Calculations on Ba$_2$CdSb$_2$ (Ibam, no. 72) with r²SCAN+rVV10 yield a density of 5.57 g cm⁻³, a signed distance to the hull of all other phases (positive above) of 6 meV atom⁻¹ and an atomisation energy per atom of 3.34 eV per atom.
Calculations on RbGa$_3$S$_5$ (I2$_1$2$_1$2$_1$, no. 24) with r2SCAN yield a density of 3.57 g cm⁻³ and an atomisation energy per atom of 3.68 eV per atom.
With PBE, we obtain for CaMnO2(OH)2 (C2/c) a density of 3.16 g cm⁻³, a signed distance to the hull of all other phases (positive above) of 59 meV atom⁻¹ and an atomisation energy per atom of 4.65 eV per atom.
Calculations on Fe$_3$VO$_6$ (R32, no. 155) with r²SCAN+U yield a density of 5.13 g cm⁻³.
With PBE, we obtain for Li$_7$B$_6$ (P-6m2, no. 187) a density of 1.42 g cm⁻³, a signed distance to the hull of all other phases (positive above) of 79 meV atom⁻¹, an atomisation energy per atom of 3.86 eV per atom and a Fermi-level density of states of 0.15 per eV per atom.
With PBE, we obtain for CeMgAg (P-62m, no. 189) a density of 5.98 g cm⁻³, a signed distance to the hull of all other phases (positive above) of 19 meV atom⁻¹, an atomisation energy per atom of 2.95 eV per atom and a Fermi-level density of states of 2.41 per eV per atom.
Calculations on NbSCl (P2$_1$/m, no. 11) with r2SCAN yield a density of 4.10 g cm⁻³, a signed distance to the hull of all other phases (positive above) of 69 meV atom⁻¹, an atomisation energy per atom of 4.95 eV per atom and a Fermi-level density of states of 0.37 per eV per atom.
With r2SCAN, we obtain for CoV$_2$S$_4$ (Fd-3m, no. 227) a density of 3.91 g cm⁻³, a signed distance to the hull of all other phases (positive above) of 39 meV atom⁻¹, an atomisation energy per atom of 4.71 eV per atom and a Fermi-level density of states of 0.41 per eV per atom.
With r2SCAN, we obtain for AgRhO$_3$ (R-3c, no. 167) a density of 7.71 g cm⁻³, an atomisation energy per atom of 3.80 eV per atom and a Fermi-level density of states of 0.656 per eV per atom.
Calculations on Ti5Sb2S3 (R-3m) (no spin) with PBE yield a density of 5.55 g cm⁻³, an atomisation energy per atom of 5.11 eV per atom and a Fermi-level density of states of 0.76 per eV per atom.
With r2SCAN, we obtain for Li$_2$ZrCl$_6$ (lithium zirconium chloride) (P-31m, no. 162) a density of 2.68 g cm⁻³, a signed distance to the hull of all other phases (positive above) of 7 meV atom⁻¹ and an atomisation energy per atom of 3.93 eV per atom. As measured, Li2ZrCl6 (phase not stated) has a density of 2.5 g/cm³ (298 K).
Calculations on Li3VS4 (Pmn21) with r2SCAN yield a density of 1.96 g cm⁻³ and an atomisation energy per atom of 3.90 eV per atom.
Calculations on Ca2ThBr6 (P3m1) with rev-vdW-DF2 yield a density of 4.67 g cm⁻³ and a signed distance to the hull of all other phases (positive above) of 46 meV atom⁻¹.
Calculations on NbOF3 (C2) with r²SCAN+rVV10 yield a density of 4.14 g cm⁻³, a signed distance to the hull of all other phases (positive above) of 56 meV atom⁻¹ and an atomisation energy per atom of 5.69 eV per atom.
With r²SCAN+rVV10, we obtain for BaCdSb$_2$ (Imm2, no. 44) a density of 6.40 g cm⁻³, a signed distance to the hull of all other phases (positive above) of -13 meV atom⁻¹ and an atomisation energy per atom of 3.07 eV per atom. In experiments on BaCdSb2 (SrZnBi2 type, I4/mmm), the density is 6.56 g/cm³ (single crystal, X-ray density, X-ray diffraction).
Calculations on KMnCl3 (P6322) with r²SCAN+U yield a density of 2.21 g cm⁻³. Experiment gives KMnCl3 (tetragonal perovskite) a density of 2.67 g/cm³ (flotation in toluene).